First-principles data

Formula & Space group & Case & Functional & Remark & Result \\
\hline
NbMo5 & Cmmm & - & LDA & - & volume 15.4 Å^3/atom \\
AuNO3 & R-3c & - & SevenNet-l3i5 (machine-learned potential) & - & volume 15.4 Å^3/atom \\
GaGeO3 & P-31m, no. 162 & uniaxial strain ε = -1.2% along [11-20] & HSE06 & - & computed smallest valence-to-conduction band gap at the same k-point 4.125 eV \\
YMg3 & P6_3/mmc, no. 194 & lattice parameters set to YAl3 values & MS0 & - & electronic DOS in a window of about ±0.2 eV centered on the Fermi energy 0.557 states/eV per atom \\
BaCuBiTe3 & P21/m & - & r²SCAN & - & computed E_gap 0.70 eV \\
HfNb3PdIn & P1, no. 1 & - & PBEsol & - & transverse wave speed cT in a polycrystalline solid 2.198 km/s; Debye temperature ΘD from the average sound velocity 281.5 K \\
LiF2H & P63/mmc & - & HISS & - & computed smallest valence-to-conduction band gap at the same k-point 11.90 eV \\
ZrNb3CN3 & Amm2, no. 38 & - & PBEsol & without LO-TO splitting & top zone-centre optical mode 677 cm-1 \\
epsilon-Fe3N & - & - & r²SCAN & - & lowest optical-branch frequency at the BZ center (negative for an imaginary mode) 82.13 cm-1 \\
BaCa2SiO5 & P-42m, no. 111 & - & MACE-MPA-0 (machine-learned potential) & - & Γ-point frequency of the computational cell's topmost phonon branch 886.5 cm-1 \\
zinc-blende InSb & F-43m & +2% biaxial strain in the (001) plane & r²SCAN & - & strain energy 4.900 meV per atom; half-trace of the in-plane stress tensor (compression negative) 1.119 GPa \\
Ti2Rh2BiAs & P-4m2 & - & HSE06 & - & lowest optical-branch frequency at the BZ center (negative for an imaginary mode) 97.90 cm-1 \\